DFT results

Formula; Symmetry; measured; Method; Result
Mn2FeAl; Imm2; -; r²SCAN; "crystal density 6.18 g cm⁻³; energy above the convex hull of competing phases 25 meV/atom; cohesive energy Ec 3.84 eV/atom; D(EF) 0.42 per eV per atom"
La2ZnRhSe6; P21/c; -; r2SCAN+rVV10; "crystal density 6.71 g cm⁻³; energy above the convex hull of competing phases 62 meV/atom; cohesive energy Ec 4.66 eV/atom"
Ni2Rh2O5; P-3; -; r2SCAN+U; "crystal density 7.35 g cm⁻³; energy above the convex hull of competing phases 71 meV/atom"
NiPd2Au2; C2/m; -; r²SCAN; "crystal density 14.47 g cm⁻³; energy above the convex hull of competing phases 76 meV/atom; cohesive energy Ec 3.95 eV/atom; D(EF) 0.62 per eV per atom"
zinc-blende cobaltous oxide; -; CoO (Fm-3m): density = 6.5 g/cm³ (298 K); r2SCAN+U; crystal density 5.25 g cm⁻³
NiPd2O5; Cmcm; -; r2SCAN+U; "crystal density 6.61 g cm⁻³; energy above the convex hull of competing phases 140 meV/atom; D(EF) 0.31 per eV per atom"
scheelite-type ScVO4; I41/a; ScVO4 (I41/amd): density = 3600 kg/m³; r²SCAN; "crystal density 4.25 g cm⁻³; energy above the convex hull of competing phases 24 meV/atom; cohesive energy Ec 6.46 eV/atom"
Ta5C3; Cm; -; r²SCAN; "crystal density 14.82 g cm⁻³; energy above the convex hull of competing phases 7 meV/atom; cohesive energy Ec 8.53 eV/atom; D(EF) 0.31 per eV per atom"
CuNi2PtO5; Cm; -; r2SCAN+U; "crystal density 7.95 g cm⁻³; energy above the convex hull of competing phases 50 meV/atom; D(EF) 0.21 per eV per atom"
Sc3AsO6; P21/c; -; r2SCAN+rVV10; "crystal density 4.16 g cm⁻³; energy above the convex hull of competing phases 113 meV/atom; cohesive energy Ec 6.43 eV/atom"
Co3Au2O6; P-3m1; -; r2SCAN+U; "crystal density 9.47 g cm⁻³; D(EF) 0.421 per eV per atom"
SrCdAlF7; Pbca; -; r²SCAN; "crystal density 4.78 g cm⁻³; energy above the convex hull of competing phases 8 meV/atom; cohesive energy Ec 4.84 eV/atom"